{"compound": "gaseous ReH3", "system": "name: rhenium trihydride", "method": "binary-encounter-Bethe (BEB) theory on G0W0 levels//ωB97X-D3(BJ)", "remark": "not checked against measurements; a ground state's spin is unsure", "electron-impact ionization rate coefficient (Maxwellian electrons, kT = 2 eV) [m³/s]": 3.3e-16, "electron-impact ionization rate coefficient (Maxwellian electrons, kT = 3 eV) [m³/s]": 2.5e-15, "electron-impact ionization rate coefficient (Maxwellian electrons, kT = 5 eV) [m³/s]": 1.4e-14, "electron-impact ionization rate coefficient (Maxwellian electrons, kT = 10 eV) [m³/s]": 6.5e-14}
{"compound": "amorphous indium-gallium oxide (1:5 In:Ga)", "system": "O atom (bonded to 3 Ga; 3.61 Å from the defect) at an O vacancy with two H 3.9 and 4.1 Å away (charge 0; as two H on metals; the missing O was bonded to 3 Ga; the metals nearest to the vacant site are Ga at 2.1 Å, Ga at 2.1 Å, Ga at 2.8 Å, Ga at 2.9 Å and Ga at 2.9 Å)", "method": "LAK on r²SCAN geometries", "remark": "such values missed their lab check; a learned potential made the glass; includes a lasting rearrangement of the glass", "quadrupole coupling C_Q of ¹⁷O [MHz]": 5.84}
{"compound": "hydroxylated anatase TiO2(001), with 4.7 terminal OH per nm²", "system": "C atom (in C11H19O2Ti; bonded to 3 H and O) of the adsorbed product of the step O-Ti(C5Me5)(OMe)2* + H2O → O-Ti(C5Me5)(OH)(OMe)* + MeOH (earlier: Ti(C5Me5)(OMe)3 binds at O-H and loses OMe as MeOH), coverage 0.78 per nm²", "method": "PBEsol ΔSCF on r²SCAN+rVV10 geometries", "remark": "not checked against measurements; the real surface's full reconstruction is left out; the product may have lower forms", "core-level C 1s binding-energy shift (relative to C bonded to 3 H and O in gaseous Ti(C5Me5)(OMe)3) [eV]": 0.26}
{"compound": "sapphire (alumina)", "system": "Y_Al–O_i, charge +1, spin 1/2, about C1 symmetry, nucleus: O with 1 O at 1.32 Å, 1 Al at 1.79 Å and 1 Y at 2.45 Å, part of the defect and with the most spin", "method": "r²SCAN on HSE06 geometries", "remark": "in a test radical the isotropic part was over 25% off the all-electron value", "isotropic ¹⁷O hyperfine coupling a [MHz]": -58.0, "axial ¹⁷O hyperfine coupling b (A∥ = a + 2b) [MHz]": -83.1}
{"compound": "S monomer on Os(0001)", "method": "r²SCAN+rVV10", "remark": "not checked against measurements", "adsorption energy from the free atom (negative if bound) [eV]": -5.984}
{"compound": "(10-10) surface of α-quartz SiO2 bearing 7.6 vicinal silanols per nm²", "system": "band of the antisymmetric C-H stretch of CH3 bonded to Si (6 modes per cell) at the reacting site after the step O-H* + SiMe3(NMe2) → O-SiMe3* + HNMe2, 1.3 nm² per periodic cell", "method": "PBEsol", "remark": "not checked against measurements; the product may have lower forms", "infrared intensity (per cell, field normal to the surface) [km/mol]": 3.9}
{"compound": "unsupported (111) thin film of fluorite-structured CeO2 (Fm-3m) with 6 cation layers", "system": "1 Zr_Ce in a bare 1×2 cell of 102 Å², dopants in the innermost layers", "method": "LDA on r²SCAN+rVV10 geometries", "remark": "not checked against measurements", "solution energy (taking up monoclinic ZrO2 and giving off fluorite CeO2) [eV per Zr]": 0.612, "magnitude of the change on doping in the vacuum-level step [eV]": 0.00}
{"compound": "clean RuAl(110) surface", "system": "C atom (in CH3; bonded to 3 H, and to Al and 2 Ru of the surface) of reacted Pt(MeCp)Me3 (split into C8H12Pt (on Al and Ru), CH3 (on Al and Ru) and H (on Ru)), adsorption density 1.00 nm⁻²", "method": "r²SCAN ΔSCF on r²SCAN+rVV10 geometries", "remark": "not checked against measurements; other products may be lower", "core-level C 1s binding-energy shift (relative to C bonded to 3 H and Pt in gaseous Pt(MeCp)Me3, after adding the adsorbate-free surface's work function) [eV]": -0.38}
{"compound": "amorphous gallium-zinc oxide (1:1 Ga:Zn)", "system": "O atom (bonded to 2 Ga and 2 Zn; to 2 Ga and 1 Zn without the defect; 2.90 Å from the defect) at interstitial H (charge +1; as a hydroxyl; nearest metals Zn at 2.5 Å, Ga at 2.5 Å, Zn at 2.5 Å, Zn at 2.6 Å and Ga at 2.8 Å)", "method": "LAK on r²SCAN geometries", "remark": "such values missed their lab check; a learned potential made the glass; includes a lasting rearrangement of the glass", "quadrupole coupling C_Q of ¹⁷O [MHz]": -2.48}
{"compound": "C (carbon)", "space_group": "Fd-3m, #227", "system": "W_C center, defect charge +2, W in a relaxed off-site position, scattering by free carriers excluded, 1e20 defects per cm³", "method": "HSE06 (partly with r²SCAN force constants) + T-matrix and Boltzmann transport", "remark": "the same calculation in r2SCAN missed its lab check on dopants that give free carriers; from a small supercell, whose images affect the defect strongly", "lattice thermal conductivity at 300 K (free paths limited by boundaries to 20 nm) [W/(m K)]": 57.7, "lattice thermal conductivity at 300 K (free paths limited by boundaries to 100 nm) [W/(m K)]": 136, "lattice thermal conductivity at 300 K (free paths limited by boundaries to 1000 nm) [W/(m K)]": 218}
{"compound": "Al-terminated NiAl(100) surface with one Al atom at 2.9 Å depth replaced by Ni", "method": "rev-vdW-DF2", "remark": "this method missed its lab check on pure metals", "segregation energy (from the like site 5.7 Å deep, negative if this site is favored) [eV]": -0.29}
{"compound": "pseudomorphic Al0.25Ga0.75N on GaN(0001)", "system": "Ga atom (bonded to 4 N at 1.92 to 1.95 Å; 3.8 Å from the defect's centre; 6.2 Å into the GaN from the interface at the Ga face (0001) of GaN) at interstitial H (charge -1; 2.9 Å into the GaN from the interface at the Ga face (0001) of GaN) in a stack", "method": "r²SCAN ΔSCF on HSE06 geometries", "remark": "atoms' shifts narrowly missed their lab check; one small model of the interface; the alloy is an ordered stand-in", "core-level Ga 2p binding-energy shift (relative to the same atom without the defect) [eV]": -0.44}
{"compound": "an O vacancy near the interface of SiO2 on the polar faces of GaN", "system": "5.5 Å into the amorphous SiO2 from interface 2, the N face, (000-1), of GaN against SiO2, total charge 0, reaction: Si-Si + H2 → Si-H + H-Si", "method": "HSE06 + transition-state theory with a kT/h prefactor", "remark": "one path at one site in one model; may include a change elsewhere in the stack; not checked against measurements", "log10 of the zero-point-corrected forward rate per second (at 125 °C)": -11.8, "log10 of the zero-point-corrected forward rate per second (at 400 °C)": -1.5, "log10 of the zero-point-corrected reverse rate per second (at 125 °C)": -27.2, "log10 of the zero-point-corrected reverse rate per second (at 400 °C)": -10.6}
{"compound": "zinc-blende cadmium sulfide", "system": "Mn_Cd center, using elemental reference phases for the atomic chemical potentials", "method": "rev-vdW-DF2 with HSE06 band edges", "remark": "not checked against measurements", "formation energy with Fermi level in mid gap [eV]": 0.04, "most stable charge with Fermi level in mid gap [e]": 0.00}
{"compound": "monoclinic hafnium oxide", "system": "S_O–Cu_i, charge +2, spin 1/2, on the O site with 3 Hf at a mean 2.08 Å, about C1 symmetry, nucleus: Cu with 3 O at 1.91 to 1.95 Å, 1 S at 2.25 Å and 2 Hf at 2.60 to 2.61 Å, part of the defect and with the most spin", "method": "r²SCAN on HSE06 geometries", "remark": "transition-metal guests' couplings missed their lab check; the orbital term is left out, and may be large", "axial ⁶³Cu hyperfine coupling b (A∥ = a + 2b) [MHz]": -196}
{"compound": "zircon (ZrSiO4)", "system": "N_O center, under the most favourable growth conditions for the dopant, Δμ_N = -1.03 eV and Δμ_O = -3.85 eV relative to the elemental phases", "method": "r²SCAN with HSE06 band edges", "remark": "an unsure finite-size correction; not checked against measurements", "formation energy with Fermi level at valence band top (charge +5) [eV]": -3.74, "formation energy with Fermi level at valence band top (charge +4) [eV]": -3.34}